Computed values

| formula | space group | system | theory | remark | result |
|---|---|---|---|---|---|
| hafnium zirconate (HfZrO₄) | Pc, no. 7 | Ti–Al complex (Ti_Hf–Al_Hf), polar orthorhombic phase, Hf and Zr in alternate (001) planes, charge 0, spin 1/2, about C1 symmetry, nucleus: Zr with 7 O at 2.01 to 2.28 Å, 2.25 Å from the atom with the most spin | PBEsol on HSE06 geometries | a lower, rearranged state exists | C_Q(⁹¹Zr) -33.4 MHz; Voronoi atomic spin population ρ -0.006 electrons |
| m-zirconium oxide | - | Co-for-Zr substitution, charge 0, spin 5/2, about C1 symmetry, nucleus: Zr with 7 O at 2.05 to 2.26 Å, 3.8 Å from the atom with the most spin | HSE06 | not checked against measurements | C_Q(⁹¹Zr) -28.9 MHz; η_Q 0.48 |